| Compound | Case | Functional | Remark | Result |
|---|---|---|---|---|
| clean GaP(110) surface | reaction PH2C(CH3)3(g) → PHC(CH3)3* + H* (dissociative adsorption; PHC(CH3)3 goes to the Ga atom and H to the P atom) at two bonded surface atoms (bare Ga and bare P), computational cell spanning 1.25 nm^2 | transition-state theory on HSE06-D3(BJ)//r2SCAN+rVV10 | r2SCAN+rVV10 missed its lab check on barriers | log10 of the rate constant of crossing the barrier in s⁻¹ (from the adsorbed state, 400 °C) 3.2; log10 of the rate constant of crossing the barrier in s⁻¹ (from the adsorbed state, 550 °C) 5.0; log10 of the rate constant of crossing the barrier in s⁻¹ (from the adsorbed state, 700 °C) 6.3 |
| otherwise clean GaN(10-10) | reaction C2H5* + H* → C2H6(g) (recombinative desorption) at two top atoms that face each other across a trough (Ga-C2H5 and N-H), 1.32 nm² cell | transition-state theory on HSE06-D3(BJ)//r2SCAN+rVV10 | r2SCAN+rVV10 missed its lab check on barriers | log10 of the rate constant of crossing the barrier in s⁻¹ (from the start of the path, 700 °C) 5.5; log10 of the rate constant of crossing the barrier in s⁻¹ (from the start of the path, 900 °C) 6.8; log10 of the rate constant of crossing the barrier in s⁻¹ (from the start of the path, 1100 °C) 7.7 |
| Si0.5Ge0.5(100)-2×1 with one H saturating the dangling bond of each dimer atom | etch step (*Ge)(*Si)(*SiH)GeF + HF(g) + H2O(g) → (*Ge)(*Si)GeF2 + *SiH2 + H2O(g) (HF breaking the Ge-Si dimer bond, with H2O as the proton's relay), at the Ge initially bonded to F (1.77 Å), Si (2.40 Å), Si (2.46 Å) and Ge (2.44 Å), breaking its 2.46 Å bond, 1.22 nm² cell | transition-state theory on HSE06-D3(BJ)//r2SCAN+rVV10 | r2SCAN+rVV10 missed its lab check on barriers; one random arrangement of the alloy | log10 of the rate constant of crossing the barrier in s⁻¹ (from the adsorbed state, 25 °C) -12.4; log10 of the rate constant of crossing the barrier in s⁻¹ (from the adsorbed state, 250 °C) -1.9; log10 of the rate constant of crossing the barrier in s⁻¹ (from the adsorbed state, 600 °C) 3.6 |
| α-cristobalite SiO2(101) terminated by 4.9 non-geminal single silanol groups per nm² | reaction O-H* + Sb(NMe2)3 → O-Sb(NMe2)2* + HNMe2 (first ligand exchange), 1.63 nm² simulation cell | transition-state theory on r2SCAN+rVV10 | this method missed its lab check on barriers; a barrierless path may exist | log10 of the rate constant of crossing the barrier in s⁻¹ (from the adsorbed state, 100 °C) 11.2; log10 of the rate constant of crossing the barrier in s⁻¹ (from the adsorbed state, 200 °C) 11.4; log10 of the rate constant of crossing the barrier in s⁻¹ (from the adsorbed state, 300 °C) 11.5; log10 of the rate constant of crossing the barrier in s⁻¹ (from the adsorbed state, 400 °C) 11.5 |